Calculated properties

r²SCAN+rVV10 predicts that CrZrS2Br2 (space group Pmm2) has a magnetic moment at the Cr site of 3.07 μB and a magnetic moment at the Zr site of -0.17 μB. r²SCAN+rVV10 predicts that BaTm2Se4 (space group Pnma) has a density of states effective mass for electrons of 0.52 m₀, a conduction band effective density of states N_c at 300 K of 9.4e+18 per cm³, an energy offset of the second conduction band from the first of 0.28 eV, an effective mass of holes of 0.71 m₀, a hole DOS effective mass of 1.1 m₀ and a N_V (300 K) of 2.8e+19 per cm³. r²SCAN+U predicts that Cu3MgMn4O12 (space group Im-3) has a calculated band-gap energy of 0.13 eV. DFT-r2SCAN predicts that BaAg4Si2 (space group Cmmm) has a cell volume per atom of 20.5 Å³/atom. r²SCAN shifted to the HSE06 gap gives YSnO2N (space group P63cm) a n_∞ of 2.11, a high-frequency relative permittivity of 4.47, a 589 nm refractive index of 2.18, a long-wavelength birefringence of 0.061, a birefringence (λ = 589 nm) of 0.069 and an Abbe no. of 22. DFT-HSE06 gives SrCoOsO6 (space group P312) a calculated smallest direct gap of 1.75 eV. DFT-r2SCAN predicts that DyZn12 (space group I4/mmm) has a dysprosium 5d occupation number per atom of 3.3, an E_F-referenced center of mass of the occupied Dy 5d partial DOS of -2.24 eV, a zinc 3d occupation number per atom of 10 and an E_F-referenced center of mass of the occupied Zn 3d partial DOS of -7.84 eV. r²SCAN with spin–orbit coupling predicts that AgZn2GaS4 (space group I-42m) has a VB spin splitting of 0.00 meV and a magnitude of the conduction-band spin splitting of 0.00 meV. DFT-r2SCAN predicts that Cu5Au6Zn (space group Immm) has an interband ε_2 at 3 eV of 7.1 and an interband ε_2 at 5 eV of 4.8. DFT-r2SCAN gives Sc2IrGa (space group P4/mmm) a hyperbolic bandwidth of 0.00 eV and an average interband ε₂ between 800 and 2500 nm of 26. DFT-r2SCAN predicts that La2Pd3Ga4Al (space group P-4m2) has a compression modulus of 101 GPa. DFT-r2SCAN predicts that Sr2PdGa3 (space group P-6m2) has a formation energy per atom of -0.63 eV/atom. DFT-r2SCAN predicts that Na3IrO4 (space group Cmmm) has a density of states effective mass for electrons of 11 m₀, a conduction band effective density of states N_c at 300 K of 8.8e+20 per cm³, a spacing of the two lowest conduction bands in the spin channel of the CBM of 0.01 eV, an effective mass of holes of 2.9 m₀, a hole DOS effective mass of 2.5 m₀ and a N_V (300 K) of 1e+20 per cm³. DFT-r2SCAN predicts that Pt2CuAl (space group P4/mmm) has a hyperbolic bandwidth of 0.00 eV and an average interband ε₂ between 800 and 2500 nm of 41. DFT-r2SCAN predicts that ScPd4Au4 (space group I4/mmm) has a L* of 78, an a* value of 2, a b* (CIELAB color) of 3 and a chroma (C*_ab) of 4. DFT-r2SCAN gives La2PdGa7 (space group P4mm) a V_zz at the Pd nucleus of -1.21 ×10²¹ V/m², a η_Q(Pd) of 0.00, a magnitude of the Pd quadrupole coupling constant of 19.3 MHz and a highest pure quadrupole resonance frequency of palladium of 5.80 MHz.